DFT results

With DD-PBE0 on HSE06 geometries, we obtain for a Ti dopant on a Mg site (TiMg) in B1 MgO (charge +1, spin 1/2, about D4h symmetry, nucleus: Ti with 6 O at 2.01 to 2.09 Å, part of the defect and with the most spin) (remark: not checked against measurements) a quadrupole coupling eQVzz/h of ⁴⁷Ti of 36.7 MHz.
With PBEsol on rescaled r2SCAN geometries, we obtain for an interstitial Cl atom (Clᵢ) in cubic RuTi (Pm3̄m, #221) (most stable site, Cl next to 2 Ru and 4 Ti, Cl taken from Cl2 gas) (remark: not checked against measurements) a solution energy (without zero-point energy) of 4.77 eV and a solution energy (with zero-point energy from r2SCAN) of 4.83 eV.
Calculations on He interstitial migration in rutile SnO₂ (path: the lowest for long-range travel along one line, charge 0) with HSE06 hybrid DFT (remark: not checked against measurements) yield a migration barrier of 0.11 eV, a migration volume (positive if pressure raises the barrier) of 0.6 Å³, a slope of the migration barrier with tensile biaxial strain in the (001) plane of -15 meV/% and a slope of the migration barrier with tensile strain under uniaxial stress along [100] of -3 meV/%.
Calculations on bulk SnO₂ (P42/mnm) in which Mn substitutes for 4.17 mol% of the Sn (dopant density 1.1×10²¹ cm⁻³) (periodic array of neutral dopants, at the undoped r2SCAN lattice, no spin-orbit coupling) with TASK on r2SCAN geometries (remark: not checked against measurements; other states lie between the host-like edges) yield a calculated gap between the doped cell's filled and empty bands (at the sampled k-points) of 1.874 eV.